Calculated properties

rhombohedral Zr<sub>2</sub>V<sub>3</sub>W [R-3m], neutral antisite Zr on the vanadium sublattice (Zr<sub>V</sub>), periodic cell with 24 atoms by hybrid DFT (HSE06) → DOS within ~0.4 eV of E<sub>F</sub> 1.058 states/eV per atom
(11-20)-oriented trigonal Zr<sub>4</sub>CN<sub>3</sub> surface [P-3m1], 8.0 Å slab by DFT-PBEsol → DOS within ~0.2 eV of E<sub>F</sub> 0.595 states/eV per atom
hexagonal perovskite barium nickelate, Ni-site Pd (Pd<sub>Ni</sub>), 1/6 substitution by hybrid DFT (HSE06) → computed largest eigenvalue gap in the neighborhood of the Fermi level 3.171 eV, computed HOMO-LUMO gap 3.171 eV
(100)-oriented tetragonal HfPt<sub>2</sub>Si<sub>2</sub> surface [I4/mmm], 5.9 Å slab by TASK → vacuum work function 4.5 eV